First-principles data

According to r²SCAN, La₂Ga₂Al₅ [P4/mmm] has an electrons per atom (filled shells, Ga 4p) of 2.2, a band centre from the Fermi level (filled shells, Ga 4p) of -3.23 eV, an electrons per atom (filled shells, Al 3p) of 1.9 and a band centre from the Fermi level (filled shells, Al 3p) of -3.10 eV.